First-principles data

| formula | symmetry | system | functional | mean atomic volume [Å3/atom] |
|---|---|---|---|---|
| tetragonal Ca₅OS₄ | I4/mmm | - | MACE-MPA-0 (machine-learned potential) | 21.8 |
| hexagonal HfWN₂ | P6̄ | +2.25% biaxial strain in the (0001) plane | LAK | 12.2 |
| tetragonal RbGeBr₂I | P4/mmm | - | r²SCAN | 35.6 |
| CrFe3O6 | R3 | -1% biaxial strain in the (0001) plane | rigid-ion Morse (force field) | 9.5 |
| Hg4S2SeTe | P3m1 | -1% biaxial strain in the (11-20) plane | GGA-PBE | 30.1 |
| rhombohedral TiNbC₂ | R3̄m | - | r²SCAN | 10.7 |
| Cu2FI | Pmc21 | - | GGA-PBE | 22.5 |
| Ag2CuSn | P21/m | - | r²SCAN | 17.3 |